Simulation summary

* PbCd3Se4 (space group R3m): PBEsol harmonic mean of the directional hole effective masses 0.721 m_e
* ordered In0.5Ga0.5P (space group P3m1): PBEsol harmonic mean of the directional hole effective masses 0.191 m_e
* ordered Sn0.2Si0.8C (space group Imm2), (001) plane strained biaxially by +1%: mBJ (remark: doubtful) harmonic mean of the directional hole effective masses 0.661 m_e
* ordered LaGa0.5In0.5O3 (space group R-3): PBE (remark: doubtful) harmonic mean of the directional hole effective masses 1.656 m_e
* LuGaAl2O6 (space group R3), (10-10) plane strained biaxially by +2.4%: LAK (remark: doubtful) harmonic mean of the directional hole effective masses 2.721 m_e
* ordered Ge0.5Si0.5O2 (space group Cm), (100) plane strained biaxially by -2%: PBE (remark: doubtful) harmonic mean of the directional hole effective masses 4.546 m_e
* InAl2GaAs3Sb (space group P1), P1 order with 58% unlike pairs: LDA harmonic mean of the directional hole effective masses 0.085 m_e
* strontium titanate (space group Amm2), keeping the BaTiO3 lattice: SCAN harmonic mean of the directional hole effective masses 1.313 m_e
* Al3P2As (space group P3m1): r²SCAN+D3(BJ) harmonic mean of the directional hole effective masses 0.337 m_e, GH 49.49 GPa, polycrystalline Young's modulus (Hill) 125.0 GPa, C11 163.6 GPa, C12 55.09 GPa
* ordered Mg0.5Zn0.5Cl2 (space group C2/m), (100) plane strained biaxially by +1.2%: PBE+D3(BJ) (remark: doubtful) harmonic mean of the directional hole effective masses 1.814 m_e
* Ge2N2O (space group Imm2), -3% uniaxial strain along [010]: PBE (remark: doubtful) harmonic mean of the directional hole effective masses 1.375 m_e
* InAsO4 (space group Cmcm): PBE harmonic mean of the directional hole effective masses 1.642 m_e, GH 35.56 GPa, polycrystalline Young's modulus (Hill) 91.98 GPa, Hill-averaged Poisson ratio 0.293, longitudinal sound speed in the polycrystalline material 4.889 km/s
* 21R-silicon carbide: GFN1-xTB (tight binding) harmonic mean of the directional hole effective masses 0.917 m_e [lab value: SiC (phase not stated): hole mass 1 m_e (mean value)]
* Ga4PAs3 (space group I-42m), -3% biaxial strain in the (001) plane: PBE harmonic mean of the directional hole effective masses 0.098 m_e, energy relative to the unstrained structure 16.00 meV atom⁻¹, mean in-plane normal stress in the tension-positive convention -3.773 GPa
* calcite-type nickel carbonate, ε_[11-20] = +1%, uniaxial: PBEsol (remark: doubtful) harmonic mean of the directional hole effective masses 3.004 m_e
* ordered PbSe0.75Te0.25 (space group P4mm): r²SCAN+rVV10 harmonic mean of the directional hole effective masses 0.147 m_e
* Y3Au3Sb4 (space group I-43d), (001) plane strained biaxially by +1.2%: PBEsol harmonic mean of the directional hole effective masses 0.882 m_e, energy relative to the unstrained structure 3.208 meV atom⁻¹, mean in-plane normal stress in the tension-positive convention 1.811 GPa
* CdBe2N2 (space group P-3m1): PBEsol harmonic mean of the directional hole effective masses 0.644 m_e, GH 74.01 GPa, polycrystalline Young's modulus (Hill) 196.1 GPa, C11 340.6 GPa, C12 94.57 GPa
* ordered Zr0.75Hf0.25S2 (space group P-4m2): PBE (remark: doubtful) harmonic mean of the directional hole effective masses 0.368 m_e
* MgCdTe2 (space group P3m1): PBEsol harmonic mean of the directional hole effective masses 0.293 m_e
* ordered Sr0.5Ba0.5TiO3 (space group P4/mmm), biaxially strained by +2% in the (001) plane, cell otherwise fixed: r²SCAN+D3(BJ) (remark: doubtful) harmonic mean of the directional hole effective masses 1.223 m_e
* Cs2CuInBr6 (space group I4/mmm), (110) plane strained biaxially by +1.5%: PBE+D3 harmonic mean of the directional hole effective masses 0.977 m_e
* Al3B5N8 (space group Pmm2): rev-vdW-DF2 (remark: doubtful) harmonic mean of the directional hole effective masses 1.095 m_e
* ScInSi2O7 (space group C2), sheared by +1.5% between the [010] and [001] axes: PBEsol harmonic mean of the directional hole effective masses 2.250 m_e, energy relative to the unstrained structure 0.708 meV atom⁻¹, shear stress τ 1.262 GPa